Calculated properties

## non-crystalline HfO$_{2}$ with 6.7 surface OH groups per square nanometer, reaction [C2H5S]* + HfCp(NMe2)3 → NMe2* + [C2H5S]Hf(C5H5)(NMe2)2 (HfCp(NMe2)3 = (cyclopentadienyl)tris(dimethylamido)hafnium) at a full inhibitor layer of ethanethiol (bound by EtSH + OH* → C2H5S* + H2O; 3.3 per nm²), 1.19 nm² of surface per supercell
r2SCAN+rVV10 results
remark: not checked against measurements; an unconfirmed saddle; one patch of a glass that a learned potential made
energy of the transition state with respect to the separated reactants: 0.47 eV
activation barrier from the adsorbed state: 1.36 eV

## clean Cu(111) surface, reaction HfCp(NMe2)3 → Hf(C5H5)(NMe2)2* + NMe2* (HfCp(NMe2)3 = (cyclopentadienyl)tris(dimethylamido)hafnium) at a full inhibitor layer of trichloro(propyl)silane (bound by Si(nPr)Cl3 → SiC3H7Cl2* + Cl*; 2.0 per nm²), 1.48 nm² of surface per supercell
rev-vdW-DF2//r2SCAN+rVV10 results
remark: not checked against measurements; an unconfirmed saddle; the inhibitors move aside, over an unknown barrier
energy of the transition state with respect to the separated reactants: 0.89 eV
activation barrier from the adsorbed state: 1.64 eV
inhibitor-induced shift in transition-state energy (inhibited minus uninhibited surface, each at its best site): 1.09 eV

## α-cristobalite SiO$_{2}$(101) surface with a single-silanol density of 4.9 nm⁻², reaction O-H* + MoO2Cl2 → O-MoO2Cl* + HCl at a full inhibitor layer of (dimethylamino)trimethylsilane (bound by SiMe3(NMe2) + H* → SiC3H9* + C2H7N; 2.5 per nm²), 1.63 nm² of surface per supercell
optB88-vdW//r2SCAN+rVV10 results
remark: not checked against measurements
energy of the transition state with respect to the separated reactants: 0.55 eV
activation barrier from the adsorbed state: 1.03 eV
reaction energy to the adsorbed products, relative to the separated reactants: 0.03 eV
overall energy change of reaction from isolated reactants to isolated products: 0.02 eV

## amorphous Al2O3 with 7.2 OH per nm², reaction O-[C3H9Si]* + MoF6 → O-MoF5* + [C3H9Si]F at a full inhibitor layer of (dimethylamino)trimethylsilane (bound by SiMe3(NMe2) + H* → SiC3H9* + C2H7N; 2.7 per nm²), 1.11 nm² cell
r2SCAN+rVV10 results
remark: not checked against measurements; one patch of a glass that a learned potential made; the slab has a lower form
energy of the transition state with respect to the separated reactants: 0.35 eV
activation barrier from the adsorbed state: 0.88 eV
reaction energy to the adsorbed products, relative to the separated reactants: -1.20 eV
overall energy change of reaction from isolated reactants to isolated products: -1.27 eV